- one Rh atom adsorbed on the bare (0001) surface of α-Al<sub>2</sub>O<sub>3</sub>: r²SCAN+rVV10 shortest distance to an O atom at the transition state of the lowest-barrier hop 2.20 Å, Δz from the clean surface's topmost atom, at the saddle point of the hop with the lowest activation energy 1.85 Å, Bader charge at the saddle point for the most favorable hop -0.03 e, unsigned Hirshfeld spin moment of the adatom in the transition state for the easiest hop 1.11 Bohr magnetons